[LAK on r²SCAN geometries] amorphous InGaZnO4 (cooled at 3 K/ps), H atom (neighbours Ga at 1.68 Å (which has 3 O), Ga at 1.98 Å (3 O); nearest O at 2.64 and 2.79 Å) at an O vacancy holding one H (charge 0; as H on metal; the missing O was bonded to 1 In and 2 Ga; nearest metals Ga at 1.8 Å, Ga at 2.2 Å, In at 2.4 Å, In at 3.2 Å and In at 3.7 Å) (remark: a learned potential made the glass; it may ionize in a larger cell; this form is never the stable one in HSE06): s-orbital spin population in the atom's PAW sphere = 0.002 electrons